Computed values

orthorhombic BaBrHO(010) surface (space group Pnma), t_film = 8.6 Å / PBEsol+D3 / electron affinity 2.02 eV
tetragonal GdKNaO5Ta(100) surface (space group P4/nmm), t_film = 8.5 Å / DFT-PBEsol / electron affinity 1.20 eV
S3Ti, point defect Ti_S^{0} (4-fold site) in a sheet, calculated in a cell of 32 atoms / HSE12s (remark: doubtful) / electron affinity 5.74 eV
orthorhombic Hf2SSe3 (space group Pmn21), sheet, 3-layer stack / mTASK (remark: doubtful) / electron affinity 4.46 eV
tetragonal LuO4P(001) surface (space group I41/a), t_film = 8.2 Å / hybrid DFT (HSE06) / electron affinity 1.82 eV
CaF4Mg, (001) film, ~8 Å thick, indexed on the ordered crystal's axes, outermost F replaced by H / DFT-PBEsol / electron affinity 1.01 eV
monoclinic PtSSe (space group Cm), sheet, 1L nanosheet / HSE06+D3 (remark: doubtful) / electron affinity 4.08 eV
rhombohedral As2SeTe2 (space group R-3m), sheet, 1L nanosheet / mTASK / electron affinity 3.44 eV
trigonal Al3As3InP(11-20) surface (space group P3m1), t_film = 10.1 Å / hybrid DFT (HSE06) / electron affinity 3.68 eV
orthorhombic CuNaTe3Zr(001) surface (space group Pnma), t_film = 10.8 Å / DFT (r2SCAN) / electron affinity 4.24 eV
AlGaSe3, point defect Al_Ga^{0} in a sheet, calculated in a cell of 30 atoms / HSE03 (remark: doubtful) / electron affinity 4.34 eV
monoclinic AlO3Sc(010) surface (space group P21/m), t_film = 8.1 Å / r2SCAN+rVV10 / electron affinity 1.57 eV
trigonal Sc2Se3 (space group P-3m1), sheet, 3-layer stack / SCAN+rVV10 / electron affinity 4.95 eV
rhombohedral F6MnSr(11-20) surface (space group R-3m), t_film = 7.1 Å / HISS / electron affinity 5.46 eV
orthorhombic AlInN2(010) surface (space group Pna21), t_film = 10.0 Å / TASK / electron affinity 3.07 eV
orthorhombic BrCsI2(001) surface (space group Pnma), t_film = 14.5 Å / DFT (r2SCAN) / electron affinity 4.03 eV
In5P4Sb (space group Cm), (010) surface, 4.2 Å film / DFT-PBEsol / electron affinity 3.64 eV
Rb2KRhF6 (space group Fm-3m), (110) surface, 6.3 Å film / HISS / electron affinity 1.27 eV
tetragonal O2PbZn (space group P4mm), sheet, 1L nanosheet / r2SCAN+rVV10 (remark: doubtful) / electron affinity 3.13 eV
Ba2CaO6Te, (110) film, approximately 12 Å thick, with S on the outermost O sites / HISS+SOC / electron affinity 3.52 eV
monoclinic S3TeW2 (space group Cm), sheet, 1L nanosheet / optB86b-vdW (remark: doubtful) / electron affinity 4.42 eV
tetragonal As2In3P(100) surface (space group I-4m2), t_film = 6.4 Å / hybrid DFT (HSE06) / electron affinity 4.29 eV
rhombohedral AlGe2O6Ta (space group R3), sheet, 2-layer stack / r2SCAN+rVV10 (remark: doubtful) / electron affinity 3.06 eV
monoclinic AlIn4P2Sb3(100) surface (space group C2), t_film = 14.6 Å / HSE12s+SOC / electron affinity 3.28 eV